{"formula": "aqueous cleavage of the Si-N bond of Si(SiH3)2(NH2)-NHSiH3 (a cluster model of silicon-rich nitride) by water", "case": "3 further explicit waters, in pure water, associative path", "xc": "ωB97M-V/SMD//B3LYP-D4", "remark": "this method missed its lab check", "ΔE_elec of the product complex vs. separated reactants [kJ mol⁻¹]": -75.0}
{"formula": "the aqueous cleavage of the Ti-O bond of TiF3-OSi(OH)3 (a cluster model of a silicate of Ti) by HF", "case": "3 further explicit waters, etchant at 1 mol/L, a path on which the metal first binds the new group", "xc": "ωB97M-V/SMD//B3LYP-D4", "remark": "this method missed its lab check; includes the metal's uptake of water; the metal may hold too few waters; forms with a further bridge, which can be much lower, were left out", "ΔE_elec of the product complex vs. separated reactants [kJ mol⁻¹]": -119.9}